Compound; Symmetry; Functional; Result
Ti-Ir-Au compound Ti2IrAu2; Cmmm; r²SCAN; total magnetic moment per atom 0.00 μ_B/atom
scandium vanadium silicide Sc2V3Si4; P41212; r²SCAN; "scandium 3d occupation number per atom 2.1; DOS-weighted average of E − EF over occupied Sc 3d states -2.10 eV; vanadium 3d occupation number per atom 4.1; DOS-weighted average of E − EF over occupied V 3d states -1.71 eV; silicon 3p occupation number per atom 3.1; DOS-weighted average of E − EF over occupied Si 3p states -3.27 eV"
GeSnTe2; Pnma; HSE06; theoretical Eg 0.59 eV
Sc-Hf-Pd compound Sc3HfPd4; R-3m; r²SCAN; total DOS at the Fermi energy calculated with SOC 0.63 per eV per atom
ErPt2Sn; P63/mmc; r²SCAN; "tin 5p occupation number per atom 2.8; DOS-weighted average of E − EF over occupied Sn 5p states -3.72 eV"
Ag-Au-Al compound Ag5Au5Al2; C2/m; r²SCAN; "color coordinate L* 89; CIELAB a* 3; colour coordinate b* 6; CIELAB chroma C* 7"
strontium indium chromium oxide Sr3InCrO6; R-3c; r2SCAN+U; conduction-band effective mass 0.45 m_e
calcium titanium oxide CaTi4O8; C2/m; r2SCAN+U; compression modulus 93 GPa
At3Gd; R-3; r2SCAN+rVV10; atomic volume 45.7 Å3/atom
Sc-Cu-Ga compound Sc3Cu2Ga4; C2/m; r²SCAN; "volume-normalised absorption cross-section of a small spherical particle in water over 400–700 nm 17 μm²/μm³; volume-normalised absorption cross-section of a small spherical particle in water over 700–1350 nm 5.2 μm²/μm³"
cesium barium indium chloride CsBaInCl6; P-31c; r2SCAN+rVV10; "magnitude of e²qQ/h at the Ba site 44.5 MHz; Ba NQR frequency ν_NQR (highest line) 22.3 MHz; electric field gradient Vzz at In -0.30 ×10²¹ V/m²; indium electric field gradient (EFG) asymmetry parameter 0.00; magnitude of e²qQ/h at the In site 5.62 MHz; In NQR frequency ν_NQR (highest line) 0.937 MHz"
AgGaP2Se6; P-31c; r2SCAN+rVV10; "NN P–Se separation 2.20 Å; NN Ga–Se separation 2.62 Å; NN Ag–Se separation 2.85 Å"
Sr-Zn-In compound Sr2ZnIn8; P4/mmm; r²SCAN; "zinc 3d occupation number per atom 9.9; DOS-weighted average of E − EF over occupied Zn 3d states -7.75 eV; indium 5s occupation number per atom 1.3; DOS-weighted average of E − EF over occupied In 5s states -5.07 eV; indium 5p occupation number per atom 2.1; DOS-weighted average of E − EF over occupied In 5p states -2.65 eV"
lithium manganese hafnium oxide Li2MnHfO4; I-4m2; r2SCAN+U; "hole effective mass in the ab plane 11 m_e; mh* (∥ c) 37 m_e"
NiCu6Au12; R-3; r²SCAN; "average Ni Bader charge 0.37 e; average Cu Bader charge 0.37 e; average Au Bader charge -0.21 e"
B6Ba7O18Pt; R-3; r²SCAN; "ratio of bulk to shear moduli (K/G) 2.31; longitudinal wave velocity 4.63 km/s; speed of sound (transverse waves) 2.43 km/s; mean acoustic wave velocity 2.71 km/s; Debye temperature θD 330 K; minimum lattice thermal conductivity 0.88 W/m·K"
Y-V-Ir compound YV2Ir2; I4/mmm; r²SCAN; "Y 4d PDOS at EF (states/eV/Y atom) 0.57; V 3d PDOS at EF (states/eV/V atom) 0.61; Ir 5d PDOS at EF (states/eV/Ir atom) 0.14"
cobalt tantalum telluride CoTaTe2; P21/c; HSE06; theoretical direct gap Eg^dir 0.08 eV
Mo-Pd-Pt compound MoPd3Pt4; I4/mmm; r²SCAN; "shear modulus of elasticity 86.2 GPa; elastic modulus 231 GPa; Poisson ratio (ν) 0.34; crystal density 16.4 g cm⁻³; bulk modulus of elasticity 238 GPa; A^U 0.45"
sodium protactinium neptunium nitride Na4Pa3NpN8; R-3m; r²SCAN; "absolute value of the spin moment μS at the Np site (SOC included) 1.75 μB; total spin moment M_spin with spin–orbit coupling (SOC) 1.85 μB per formula unit"
calcium germanide CaGe2; P-3m1; r²SCAN; "reflectance at 450 nm 53 %; reflectance at 550 nm 47 %; reflectance at 633 nm 45 %; reflectance at 650 nm 45 %"
Sr-Pd-Ag compound SrPd2Ag10; Fmmm; r²SCAN; "Im ε_inter at ħω = 0.5 eV 85; Im ε_inter at ħω = 0.75 eV 54; Im ε_inter at ħω = 1 eV 27; Im ε_inter at ħω = 1.25 eV 16; Im ε_inter at ħω = 1.5 eV 12; Im ε_inter at ħω = 2 eV 7.6"
cobalt manganese vanadium oxide Co3Mn3V2O16; P1; r2SCAN+U; conduction-band effective mass 25.00 m_e
C4H5O3F3; P-1; r2SCAN+rVV10; "fluorine 2p occupation number per atom 5.3; centroid of the occupied F 2p PDOS (E_VBM = 0) -5.09 eV"
Pd-Cu-Zn compound PdCu2Zn3; P4/mmm; r²SCAN; "average Bader volume of Pd 16.6 Å^3; average Bader volume of Cu 12.8 Å^3; average Bader volume of Zn 11.9 Å^3"
LiGaI3; P21/m; r2SCAN+rVV10; "ratio of bulk to shear moduli (K/G) 1.62; longitudinal wave velocity 2.48 km/s; speed of sound (transverse waves) 1.44 km/s; mean acoustic wave velocity 1.60 km/s; Debye temperature θD 148 K; minimum lattice thermal conductivity 0.29 W/m·K"
zinc indium vanadium chloride ZnInVCl6; C2; r2SCAN+U+rVV10 shifted to the HSE06 gap; "refractive index (589 nm, 36° from c) 1.47; refractive index at 589 nm in a direction 34° from the a axis 1.98; b-axis refractive index at 589 nm 2.07"
BaCe2MnS5; I4/mcm; r2SCAN shifted to the HSE06 gap; "RI at 589 nm (polarization ⊥ c) 2.62; nc(589 nm) 2.53"
Pd-Cu compound PdCu7; Fm-3m; r²SCAN; "average Pd Bader charge -0.43 e; average Cu Bader charge 0.06 e"
Ba-Sr-Pd-Al compound BaSrPd2Al4; Amm2; r²SCAN; "average Bader volume of Ba 28.5 Å^3; average Bader volume of Sr 21.6 Å^3; average Bader volume of Pd 33.9 Å^3; average Bader volume of Al 17.9 Å^3"
Hf-Zr-Pd-Ga compound HfZrPd4Ga2; P-6m2; r²SCAN; "NN Pd–Ga separation 2.58 Å; NN Hf–Pd separation 2.83 Å; NN Zr–Pd separation 2.84 Å"
CuF6HSr; P-1; r²SCAN; "copper 3d occupation number per atom 8.8; centroid of the occupied Cu 3d PDOS (E_VBM = 0) -2.14 eV; hydrogen 1s occupation number per atom 0.3; centroid of the occupied H 1s PDOS (E_VBM = 0) -5.70 eV; fluorine 2p occupation number per atom 5.6; centroid of the occupied F 2p PDOS (E_VBM = 0) -2.09 eV"